Simulation summary

CeRu2Ge2 (space group I4/mmm), 99Ru Mössbauer spectrum
functional: r2SCAN meta-GGA
isomer shift against Ru metal (Ru): -0.44 mm/s
quadrupole coupling (Ru): 0.25 mm/s
field gradient Vzz (Ru): 3.24 ×10²¹ V/m²
field gradient's asymmetry (Ru): 0.00

La4RuRh (space group C2/c), 99Ru Mössbauer spectrum
functional: r2SCAN meta-GGA
isomer shift against Ru metal (Ru): 0.27 mm/s
quadrupole coupling (Ru): 0.32 mm/s
field gradient Vzz (Ru): 4.18 ×10²¹ V/m²
field gradient's asymmetry (Ru): 0.25

PaRu2Au (space group P4/mmm), 99Ru Mössbauer spectrum
functional: r2SCAN meta-GGA
isomer shift against Ru metal (Ru): -0.31 mm/s
quadrupole coupling (Ru): -0.54 mm/s
field gradient Vzz (Ru): -6.98 ×10²¹ V/m²
field gradient's asymmetry (Ru): 0.10

Fe4Ni15Ru (space group P4/mmm), 99Ru Mössbauer spectrum
functional: r2SCAN meta-GGA
isomer shift against Ru metal (Ru): -0.05 mm/s
quadrupole coupling (Ru): 0.04 mm/s
field gradient Vzz (Ru): 0.47 ×10²¹ V/m²
field gradient's asymmetry (Ru): 0.00